Computed values

m-O₂Zr, C–Sr defect pair (C(O)–Sr(Zr)), S = 1/2 center of charge -1 and roughly C1 symmetry, on the O site coordinated by 3 Zr at 2.09 Å on average / r²SCAN on HSE06 geometries / summed spin population Σρ(C): 0.69 electrons / summed spin population Σρ(O): 0.22 electrons / summed spin population Σρ(Sr): 0.00 electrons / summed spin population Σρ(Zr): 0.08 electrons